Simulation summary

SrCaFeAlO5 (space group P2_12_12_1)
functional: r2SCAN meta-GGA
mean atomic volume: 13 Å^3/atom

ZnAlVO$_5$ (zinc aluminum vanadium oxide) (space group Pnnm, orthorhombic)
functional: r2SCAN meta-GGA
mean atomic volume: 12 Å^3/atom

zinc tetraborate (space group Cmcm, orthorhombic)
functional: r2SCAN meta-GGA
mean atomic volume: 8 Å^3/atom

Cs$_2$Mg$_{24}$Te$_{25}$ (cesium magnesium telluride) (space group I$\bar{4}$m2, tetragonal)
functional: r2SCAN+rVV10
mean atomic volume: 34 Å^3/atom

Nd$_3$Si$_6$N$_{11}$ (space group P4bm, tetragonal)
functional: r2SCAN meta-GGA
mean atomic volume: 12 Å^3/atom

BaLaRuGeO (space group P4/nmm)
functional: r2SCAN meta-GGA
mean atomic volume: 22 Å^3/atom

MoFeSi (molybdenum iron silicide) (space group Cmcm, orthorhombic)
functional: r2SCAN+rVV10
mean atomic volume: 12 Å^3/atom

CuV3O8 (space group P-1)
functional: r2SCAN+rVV10
mean atomic volume: 12 Å^3/atom